Calculated properties

ThAg₂Rb₂S₄ (C2/m) by r²SCAN -> static dielectric constant κ 11
ordered Cs₀.₅K₀.₅H (R3m) by PBEsol -> static dielectric constant κ 8
SrNaAs (F4̄3m) by PBEsol -> static dielectric constant κ 10
K2InGaH4 (Amm2) by PBEsol (remark: doubtful) -> static dielectric constant κ 10
HfLiCsF₆ (P312) by PBEsol -> static dielectric constant κ 6
AlYF₆ (Fm3̄m), (001)-plane biaxial strain: -3% by r²SCAN -> static dielectric constant κ 5
LiScSTe (R3̄m) by PBEsol -> static dielectric constant κ 16
KCsTe (F4̄3m) by PBEsol -> static dielectric constant κ 7
SnSc₄O₈ (C2/m), fixed Sc₄GeO₈ cell by r²SCAN -> static dielectric constant κ 13
InSbF₆ (C2/m) by r²SCAN -> static dielectric constant κ 10
IrNaCs₂Cl₆ (Fm3̄m), uniaxial [110] strain of +1.6% by PBEsol -> static dielectric constant κ 7
BiSb₃Ge₂O₁₀ (P1) by r²SCAN -> static dielectric constant κ 22
LaNaSe₂ (P3̄m1) by PBEsol -> static dielectric constant κ 16
CsIO₃ (R3m) by r²SCAN -> static dielectric constant κ 6
cotunnite HfO₂, (001)-plane biaxial strain: +2.4% by PBEsol -> static dielectric constant κ 33 [experimental value: HfO2 (phase not stated): static permittivity 25 (gate dielectric)]
fergusonite NbLuO₄ (C2/c) by r²SCAN -> static dielectric constant κ 20 [experimental value: static permittivity 17.4 (ceramic, microwave frequency (GHz))]
HgLi₂SiS₃Se (Cm) by r²SCAN -> static dielectric constant κ 11
BiRhZr (F4̄3m), (001)-plane biaxial strain: +1% by PBEsol (remark: doubtful) -> static dielectric constant κ 26
K2CN2 (C2/m) by r²SCAN -> static dielectric constant κ 6
PNSe (I212121) by r²SCAN -> static dielectric constant κ 9
In₂H₂O₂SeS (Pm) by r²SCAN -> static dielectric constant κ 9
BiYLi₂Te₄ (P2/m) by PBEsol -> static dielectric constant κ 39
BaBi2ZrO6 (R-3), at 3 GPa by PBEsol -> static dielectric constant κ 47
Y₂O₃ (Pbcn) by r²SCAN -> static dielectric constant κ 18 [experimental value: Y2O3 (cubic, Ia-3): static permittivity 15]